First-principles data

When YRuSi2 [P21/m] is calculated with r2SCAN meta-GGA, the electric field gradient Vzz at Y is 1.36 ×10²¹ V/m², the η of the EFG at Y is 0.43, the electric field gradient Vzz at Ru is -3.49 ×10²¹ V/m², the η of the EFG at Ru is 0.54, the Ru quadrupolar coupling constant CQ (absolute value) is 38.8 MHz and the highest nuclear quadrupole resonance frequency of ruthenium is 11.1 MHz.